Within PBEsol ΔSCF on r2SCAN+rVV10 geometries, a surface Hf atom (bonded to 6 O, and to Br of the adsorbate; 3.1 Å below the adsorbate-free surface's top heavy atom) beside intact adsorbed HfBr4 on a-HfO₂ functionalized with OH at 6.7 groups/nm² (surface concentration Γ = 0.84 nm⁻²) (remark: its lab check passed, but had no case like this; one small patch, and a learned potential made the glass; less sure for a transition metal in a compound) is found to have a core-level Hf 4f7/2 binding-energy shift (relative to the substrate's own line) of 0.43 eV. A Zn atom (bonded to 4 O; 2.86 Å from the defect) at an O vacancy holding one H (charge +1; as H on metal; the missing O was bonded to 1 In, 1 Ga and 2 Zn; nearest metals Zn at 2.1 Å, Ga at 2.1 Å, In at 2.1 Å, Zn at 2.3 Å and Zn at 3.3 Å) in InGaZnO₄ in the amorphous state was studied in DFT (r2SCAN) (remark: such values missed their lab check; a learned potential made the glass), where its quadrupole coupling C_Q of ⁶⁷Zn equals 21.8 MHz and its field-gradient asymmetry η equals 0.48. The reaction O-MoCl4* + SiH4 → O-MoHCl3* + SiH3Cl (ligand swap with a co-reactant; following O-H* + MoCl5 → O-MoCl4* + HCl; the grafted Mo is bonded to one O of the surface) on hydroxylated α-cristobalite SiO₂(101) with 4.9 single silanols per nm² (surface supercell of 1.63 nm²) was studied in HSE06-D3(BJ)//r2SCAN+rVV10 with a ωB97M-V cluster correction (remark: not checked against measurements), where its activation barrier (from the adsorbed state) equals 0.65 eV, its transition-state energy (relative to the separated reactants) equals 0.47 eV, its reverse barrier (from the adsorbed products) equals 1.05 eV and its overall barrier (largest rise from any state to a later one, desorption included) equals 0.65 eV. The reaction [C4H10N]* + Ru(tmm)(CO)3 → [C4H10N]Ru(tmm)(CO)2* + CO (Ru(tmm)(CO)3 = tricarbonyl(trimethylenemethane)ruthenium) at a full inhibitor layer of butylamine (bound by BuNH2 → C4H10N* + ½ H2; 5.6 per nm²), less one molecule per cell, on bare TiN(100) (1.78 nm² cell) was studied in r2SCAN+rVV10 (remark: a spectator ligand has slipped on or left its metal; an unconfirmed saddle), where its Bader charge of the reacting N atom at the transition state equals -1.13 e, its Bader charge of the reacting Ru atom at the transition state equals 0.98 e and its Bader charge of the reacting C atom at the transition state equals 1.15 e. Within transition-state theory on rev-vdW-DF2//r2SCAN+rVV10, the reaction B2H6 → B2H6* (in which its B-H bond parts) on amorphous Al2O3 with 7.2 OH per nm² (1.11 nm² cell, gas at 10 Pa) (remark: this method missed its lab check on sticking probabilities; includes a surface proton's move; one patch of a glass that a learned potential made; other bonds change too; the product can fall back, so it assumes a further step that takes 1 s; the slab has a lower form; with estimated vibrations) is found to have a log10 of the net rate per site in s⁻¹, ignoring competing reactions (150 °C) of -1.7, a log10 of the net rate per site in s⁻¹, ignoring competing reactions (250 °C) of -3.8, a log10 of the net rate per site in s⁻¹, ignoring competing reactions (350 °C) of -5.1 and a log10 of the net rate per site in s⁻¹, ignoring competing reactions (450 °C) of -6.1. dissociation of adsorbed CH₃ into CH₂* and H* on Si-terminated Mo₃Si(110) was studied in rev-vdW-DF2 (remark: this method missed its lab check), where its activation barrier from the adsorbed reactant equals 0.87 eV. Within DFT (PBEsol), randomly located oxygen interstitial defects (O_i) in Ni-Al compound Ni₂Al₃ [P3̄m1] (defect-to-lattice-site ratio 12.0:100, DFT site search used to set the initial position) (remark: the interstitials may not be on their most stable site; many interstitials left their starting site; not fully relaxed) is found to have a typical distance from O to the nearest O of 2.72 Å, a typical distance from O to the nearest Ni of 1.97 Å, a typical distance from O to the nearest Al of 1.81 Å, a typical distance from Ni to the nearest Ni of 2.62 Å, a typical distance from Ni to the nearest Al of 2.37 Å and a typical distance from Al to the nearest Al of 2.74 Å. the reaction SiH2* → SiH* + H* on Ru(0001) was studied in harmonic transition-state theory on RPBE//rev-vdW-DF2, where its log10 of the backward rate constant in s⁻¹ (300 °C, per site at unit coverages) equals 12.2. Within transition-state theory on r2SCAN+rVV10 (no better than guessing on published processes), the initial uptake of tricarbonyl(2,3-dimethylbutadiene)ruthenium with no inhibitor on bare Ru(0001) vs. hydroxylated monoclinic ZrO₂(1̄11) (4.5 bridging OH nm⁻²) (p_precursor = 10 Pa) (remark: this method missed its lab check on sticking probabilities; first steps on ideal surfaces, not a film's selectivity; the limits are for a further step that takes 1 s or no time; this approach missed its lab check on selectivity; uptake on Ru(0001) may be too high) is found to have a lower limit of log10 of the uptake rate on Ru(0001) over that on ZrO2 (150 °C) of 7.3, a lower limit of log10 of the uptake rate on Ru(0001) over that on ZrO2 (250 °C) of 7.3, a lower limit of log10 of the uptake rate on Ru(0001) over that on ZrO2 (350 °C) of 7.3, a upper limit of log10 of the uptake rate on Ru(0001) over that on ZrO2 (150 °C) of 10.9, a upper limit of log10 of the uptake rate on Ru(0001) over that on ZrO2 (250 °C) of 11.2 and a upper limit of log10 of the uptake rate on Ru(0001) over that on ZrO2 (350 °C) of 10.3. a single tungsten adatom on the clean (100) surface of silicon with a p(2×2) buckled-dimer reconstruction was studied in r2SCAN+rVV10 (remark: it lies within the top layers, so is no ordinary adatom), where its distance to the nearest Si atom (at its lowest site) equals 2.35 Å, its height above the clean surface's outermost atom (at its lowest site) equals -0.30 Å, its Bader charge (at its lowest site) equals 0.00 e and its magnitude of its Hirshfeld spin moment (at its lowest site) equals 0.00 μB. Within DFT (r2SCAN), an O atom (bonded to 2 In and 2 Zn; 3.63 Å from the defect) at interstitial H (charge -1; as a hydroxyl; nearest metals Zn at 2.2 Å, Zn at 2.4 Å, Zn at 2.4 Å, Zn at 2.4 Å and Zn at 2.4 Å) in amorphous oxide of In and Zn in the atomic ratio 1:3 (remark: not checked against measurements; a learned potential made the glass; it may ionize in a larger cell; metals trap two of the electrons, and in HSE06 such forms are almost never as stable as charge +1; without the cell's charged background, about 0.2 eV higher per unit of positive charge; with the core hole its sign may differ) is found to have an initial-state O 1s binding-energy shift (relative to its element's mean in the defect-free film) of -0.23 eV and an initial-state O 1s binding-energy shift (relative to the same atom without the defect) of -0.02 eV. SiCl₃CH₃* → SiCl₂CH₃* + Cl* on Si-terminated TiSi(210) (b < c < a) was studied in harmonic transition-state theory on optB88-vdW//rev-vdW-DF2 (remark: the same calculation in rev-vdW-DF2 missed its lab check on barriers), where its log10 of the forward rate constant in s⁻¹ (200 °C) equals 8.7, its log10 of the forward rate constant in s⁻¹ (300 °C) equals 9.3, its log10 of the forward rate constant in s⁻¹ (400 °C) equals 9.7, its log10 of the backward rate constant in s⁻¹ (300 °C, per site at unit coverages) equals -2.9 and its log10 of the reaction probability per collision from the gas (300 °C) equals -1.1.